crystal & system & functional & remark & zinc-67 isotropic hyperfine constant [MHz] & smallest-magnitude principal value of the ⁶⁷Zn hyperfine tensor [MHz] & zinc-67 principal hyperfine parameter A of intermediate magnitude [MHz] & largest-magnitude principal value of the ⁶⁷Zn hyperfine tensor [MHz] \\
\hline
amorphous InGaZnO4 of low density (5.53 g/cm³) & Zn atom (neighbours O at 1.85, 1.90 and 1.93 Å; nearest metal Ga at 3.01 Å; 2.41 Å from the defect) at an O vacancy holding one H (charge 0; as H on metal; the missing O was bonded to 2 In and 1 Zn; nearest metals In at 1.9 Å, In at 2.3 Å, Zn at 2.4 Å, In at 3.2 Å and Zn at 3.3 Å) & HSE06 on r²SCAN geometries & not checked against measurements; a learned potential made the glass; the isotropic part lacks core polarization; this form is never the stable one in HSE06 & 2.0 & 0.5 & 1.2 & 4.3 \\
amorphous Ga-Zn mixed oxide with a molar Ga-to-Zn ratio of 1:2 & Zn atom (neighbours O at 1.93, 1.95, 1.98 and 2.16 Å; H at 1.85 Å; nearest metal Zn at 2.77 Å; 1.85 Å from the defect) at interstitial H (charge 0; as H on metal; nearest metals Zn at 1.9 Å, Zn at 1.9 Å, Zn at 2.8 Å, Ga at 2.9 Å and Ga at 3.4 Å) & HSE06 on r²SCAN geometries & a learned potential made the glass; the structure isn't a minimum in HSE06; the isotropic part lacks core polarization; this form is never the stable one in HSE06 & -49.7 & -36.9 & -50.4 & -61.7 \\
amorphous In-Ga-Zn oxide (In:Ga:Zn = 1:3:6) & Zn atom (neighbours O at 1.95, 1.96 and 2.20 Å; nearest metal Zn at 2.72 Å; 1.81 Å from the defect) with the most spin in its sphere at an O vacancy (charge +1; the missing O was bonded to 1 Ga and 3 Zn; nearest metals Zn at 1.8 Å, Zn at 2.1 Å, Zn at 2.3 Å, Ga at 2.7 Å and Zn at 2.9 Å) & DFT-r2SCAN & not checked against measurements; a learned potential made the glass; the isotropic part lacks core polarization; this form is never the stable one in HSE06 & 354 & 342 & 346 & 375 \\
amorphous Ga-Zn mixed oxide with a molar Ga-to-Zn ratio of 1:5 & Zn atom (neighbours O at 1.94, 1.96 and 1.99 Å; H at 1.75 Å; nearest metal Zn at 2.77 Å; 1.75 Å from the defect) at interstitial H (charge 0; as H on metal; nearest metals Zn at 1.7 Å, Zn at 1.7 Å, Zn at 2.4 Å, Ga at 3.0 Å and Ga at 3.3 Å) & HSE06 on r²SCAN geometries & a learned potential made the glass; the isotropic part lacks core polarization; this form is never the stable one in HSE06 & -19.3 & -2.7 & -24.0 & -31.2 \\
non-crystalline In–Ga–Zn oxide with [In]:[Ga]:[Zn] = 1:1:2 & Zn atom (neighbours O at 1.88, 1.91 and 1.94 Å; H at 1.73 Å; nearest metal Ga at 2.85 Å; 1.73 Å from the defect) at interstitial H (charge 0; as H on metal; nearest metals Zn at 1.7 Å, Zn at 2.0 Å, Ga at 2.6 Å, Ga at 3.3 Å and In at 3.3 Å) & LAK on r²SCAN geometries & a learned potential made the glass; the structure isn't a minimum in HSE06; the isotropic part lacks core polarization; this form is never the stable one in HSE06 & -49.8 & -32.9 & -52.3 & -64.2 \\
amorphous Ga-Zn mixed oxide with a molar Ga-to-Zn ratio of 1:1 & Zn atom (neighbours O at 1.85, 1.95 and 1.96 Å; nearest metal Ga at 3.01 Å; 2.14 Å from the defect) at an O vacancy (charge +1; the missing O was bonded to 1 Ga and 2 Zn; nearest metals Ga at 1.7 Å, Zn at 2.0 Å, Zn at 2.1 Å, Zn at 2.9 Å and Zn at 3.8 Å) & DFT-r2SCAN & not checked against measurements; a learned potential made the glass; the isotropic part lacks core polarization; this form is never the stable one in HSE06 & -3.0 & 4.2 & -5.1 & -8.1 \\
non-crystalline In–Ga–Zn oxide with [In]:[Ga]:[Zn] = 1:1:4 & Zn atom (neighbours O at 1.91, 1.99, 2.19, 2.22 and 2.39 Å; H at 2.02 Å; nearest metal Ga at 2.83 Å; 2.02 Å from the defect) at interstitial H (charge 0; as H on metal; nearest metals Zn at 1.7 Å, Zn at 2.0 Å, Zn at 3.0 Å, Zn at 3.2 Å and In at 3.3 Å) & LAK on r²SCAN geometries & a learned potential made the glass; the structure isn't a minimum in HSE06; the isotropic part lacks core polarization; this form is never the stable one in HSE06 & -31.0 & -24.6 & -29.7 & -38.7 \\
non-crystalline In–Ga–Zn oxide with [In]:[Ga]:[Zn] = 5:1:6 & Zn atom (neighbours O at 1.90, 1.92 and 1.92 Å; nearest metal In at 2.73 Å; 1.96 Å from the defect) at an O vacancy (charge +1; the missing O was bonded to 2 In and 2 Zn; nearest metals Zn at 2.0 Å, In at 2.0 Å, In at 2.1 Å, Zn at 2.2 Å and Zn at 3.1 Å) & DFT-r2SCAN & not checked against measurements; a learned potential made the glass; it may ionize in a larger cell; the isotropic part lacks core polarization; this form is never the stable one in HSE06 & 157 & 147 & 148 & 175 \\
amorphous In-Zn mixed oxide with a molar In-to-Zn ratio of 1:3 & Zn atom (neighbours O at 2.00, 2.01, 2.01 and 2.08 Å; H at 2.13 Å; nearest metal Zn at 2.91 Å; 2.13 Å from the defect) at interstitial H (charge 0; as H on metal; nearest metals Zn at 1.7 Å, Zn at 2.1 Å, Zn at 2.5 Å, Zn at 2.8 Å and Zn at 3.1 Å) & HSE06 on r²SCAN geometries & a learned potential made the glass; the structure isn't a minimum in HSE06; the isotropic part lacks core polarization; this form is never the stable one in HSE06 & -18.8 & -13.9 & -20.3 & -22.1 \\